Within r2SCAN molecular dynamics, one impact of a neutral 5 eV O atom on amorphous SiO2 with 1.4 free OH per nm² (incident along the normal, on a line that passes 0.34 Å from O 0.6 Å below the top and 1.46 Å from Si 1.2 Å below the top, slab at 0 K) (remark: not checked against measurements; one trajectory, not a mean; a learned potential made the glass) is found to have a relaxed O depth below the highest host atom (negative above), for the O that stays of 0.2 angstrom, a N_broken, slab bonds still broken between remaining atoms after relaxing of 1 and a count of newly formed bonds among the remaining slab atoms after relaxation of 0.00.